Computed values

In2NP (space group R3m), P_In^× defect (next to 1 N), 28-atom cell by DFT (r2SCAN) (remark: doubtful: the average over energy may be far from the value at the Fermi level itself, and can even change the other way) → average DOS within approximately ±0.4 eV of the Fermi level 0.116 states/eV per atom
SnGeSi (space group P3m1), neutral Si-on-Sn antisite (next to 1 Ge and 3 Si), 24-atom cell by DFT (LDA) (remark: doubtful) → average DOS within approximately ±0.4 eV of the Fermi level 0.050 states/eV per atom
C15 ZrV2 (space group Fd-3m), Hf substituting for Zr, 1 in 8 by vdW-DF-C09 → average DOS within approximately ±0.4 eV of the Fermi level 1.926 states/eV per atom
Pd3PtAl3Ge (space group R3) by DFT (PBE) → average DOS within approximately ±0.4 eV of the Fermi level 0.224 states/eV per atom
Ti8C5 (space group R-3m), V_Ti^× defect (3-fold site), 26-atom cell by DFT (LDA) → average DOS within approximately ±0.4 eV of the Fermi level 0.631 states/eV per atom
ordered Hf0.5Ti0.5 (space group C2/m) by WC → average DOS within approximately ±0.4 eV of the Fermi level 1.147 states/eV per atom
CaBe2Ge2 (space group Cmme), Ni_Be defect (4-fold site), 1 in 12 by DFT (PBE) → average DOS within approximately ±0.4 eV of the Fermi level 0.234 states/eV per atom
Si3CGe2 (space group P3m1), V_Ge^× defect (site 2 of 2), 24-atom cell by SCAN → average DOS within approximately ±0.4 eV of the Fermi level 0.217 states/eV per atom
face-centered cubic aluminium, Cd_Al defect, 3.7% Cd by DFT (PBEsol) (remark: doubtful: the k-mesh, or the interpolation on it, may be too coarse) → average DOS within approximately ±0.4 eV of the Fermi level 0.401 states/eV per atom
Ti2Rh (space group I4/mcm) by DFT (r2SCAN) → average DOS within approximately ±0.4 eV of the Fermi level 1.368 states/eV per atom
PtNi3 (space group Cmmm) by optB86b-vdW → average DOS within approximately ±0.4 eV of the Fermi level 1.491 states/eV per atom, electron spin polarization in an energy window around E_F -52.76 %, maximum site-projected spin moment 0.757 μ_B
SrHfSe6, V_Se^× defect (13-fold site) in a sheet, 32-atom cell by DFT (PBE) (remark: doubtful) → average DOS within approximately ±0.4 eV of the Fermi level 0.294 states/eV per atom
ZnAl2 (space group P-3m1), Ga_Al defect, under -3% of biaxial strain in the (0001) plane ({111} on the underlying cubic axes), 25% Ga by DFT (PBEsol) → average DOS within approximately ±0.4 eV of the Fermi level 0.352 states/eV per atom
TaAl (space group P4/mmm) by DFT (LDA) → average DOS within approximately ±0.4 eV of the Fermi level 0.446 states/eV per atom
Zr3CN2 (space group P-3m1), V_N^× defect, 24-atom cell by DFT (PBE) → average DOS within approximately ±0.4 eV of the Fermi level 0.310 states/eV per atom
Ca2InN (space group P2_1/m) by DFT (LDA) → average DOS within approximately ±0.4 eV of the Fermi level 0.277 states/eV per atom